Computed values

NpAu₂Ge₂ (neptunium gold germanide) (No. 139) (+0.75% uniaxial strain along [100]) was studied in r²SCAN (remark: not the ground state; doubtful: the cells may be in different spin or electronic states, so their differences needn't come from the stated change), where its magnetic moment per atom equals 0.80 μB/atom.

the Fe-Pd compound FePd₅ (No. 123) was studied in AM05, where its magnetic moment per atom equals 0.71 μB/atom.

Within HSE, Fe₆CAs₂ (No. 162) (at 10 GPa) (remark: doubtful: it relaxed to a cell whose proportions differ from the given one's by over 8%) is found to have a magnetic moment per atom of 1.95 μB/atom.

Within GGA-PBEsol, the Fe-Al compound Fe₃Al₂ (No. 43) (-2.4% biaxial strain in the (010) plane, other dimensions held) is found to have a magnetic moment per atom of 1.12 μB/atom.